| Crystal | Symmetry | Case | Method | Remark | Valence band maximum below the vacuum level [eV] | expt. |
|---|---|---|---|---|---|---|
| ZnGaNO | Pmc21 | (010) surface, 16.7 Å film | HSE12s | - | 6.49 | - |
| Sb2SeTe2 | C2/m, no. 12 | sheet, 2-layer slab | rev-vdW-DF2 | - | 5.04 | - |
| BaTeI | Immm, no. 71 | (010)-oriented surface, 16.2 Å slab | PBEsol+D3(BJ) | - | 4.78 | - |
| BiF3 | P-3c1 | (0001) surface, 3.6 Å film | HISS | - | 9.79 | - |
| RhGaSe3 | - | neutral Rh vacancy in a sheet, 20-atom cell | r2SCAN meta-GGA | doubtful | 5.65 | - |
| AlSe (aluminum monoselenide) | P63mc, no. 186 | sheet, 4-layer slab | r²SCAN+D3(BJ) | - | 5.58 | - |
| InScSe2 | R3m, no. 160 | (11-20)-oriented surface, 5.7 Å slab | HSE06 hybrid DFT | - | 5.09 | - |
| AuGaSe2 | Pna21 | (010) surface, 8.5 Å film | v2-sregTM | - | 5.82 | - |
| Cs3Rb2I5 | - | (100) film, about 8 Å thick ({211} on the underlying cubic axes) | GGA-PBEsol | - | 4.71 | - |
| AgNa2Cl3 | I4/mmm, no. 139 | (001)-oriented surface, 8.3 Å slab | AM05 | - | 4.68 | - |
| ZrSSe | P2/m, no. 10 | sheet, 1 layer thick | HISS | - | 6.81 | - |
| Y2Te3 (yttrium(III) telluride) | Fddd, no. 70 | (001)-oriented surface, 19.3 Å slab | r2SCAN meta-GGA | - | 5.14 | - |
| VZnInF6 | P312, no. 149 | (11-20)-oriented surface, 10.7 Å slab | HISS | - | 7.39 | - |
| K3H2F | Immm, no. 71 | (100)-oriented surface, 9.7 Å slab | HISS | - | 4.45 | - |
| IrPbNaH6 | F-43m, no. 216 | (110)-oriented surface, 5.2 Å slab | GGA-PBEsol | - | 4.73 | - |
| Na4UO5 | I4/m | (001) surface, 6.9 Å film | TASK | - | 3.65 | - |
| Ca3VN3 | Cmcm | (001) surface, 7.5 Å film | HISS | - | 3.47 | - |
| TlKO | C2/m, no. 12 | (010)-oriented surface, 7.2 Å slab | HSE06 hybrid DFT | - | 4.00 | - |
| Bi3SbGa2Te9 | Cm | sheet, 2 layers | HSE06 hybrid DFT | doubtful | 5.20 | - |
| Mg2STe | R3m, no. 160 | (11-20)-oriented surface, 10.6 Å slab | WC | - | 5.59 | - |
| Sn2ZnO3 | Pmmn | sheet, 2 layers | r²SCAN+D3(BJ) | - | 4.68 | - |
| K2PtSb2 | Cmcm | (010) surface, 14.5 Å film | r2SCAN meta-GGA | - | 2.51 | - |
| GaInSeTe | - | sheet | r²SCAN-L | doubtful | 5.46 | - |
| Zn3S2Te | P3m1, no. 156 | (11-20)-oriented surface, 7.9 Å slab | r2SCAN meta-GGA | - | 5.76 | - |
| InGaAlP3 | Cmc21 | (110) surface, 7.7 Å film | PBEsol+D3(BJ) | - | 5.51 | - |
| Bi2SrLi4 | R-3m, no. 166 | (11-20)-oriented surface, 9.5 Å slab | r²SCAN+rVV10 | - | 3.90 | - |
| B4CO4 | I-4, no. 82 | (110)-oriented surface, 4.0 Å slab | GGA-PBEsol | - | 7.51 | - |
| Zr2HfS3Se3 | - | sheet | r2SCAN meta-GGA | doubtful | 6.16 | - |
| CdO (cadmium oxide) | Pm-3n, no. 223 | (111)-oriented surface, 3.6 Å slab | r²SCAN+rVV10 | - | 6.06 | - |
| BiMgBaH | P4/nmm, no. 129 | (101)-oriented surface, 8.4 Å slab | r2SCAN meta-GGA | - | 4.42 | - |
| AlGa2InO6 | C2/c, no. 15 | (001)-oriented surface, 7.8 Å slab | DFT-LDA | - | 6.66 | - |
| rutile-type silica | - | (110)-oriented surface, 8.9 Å slab | HSEsol | - | 9.03 | SiO2 (amorphous): ionisation energy = 9.4 eV |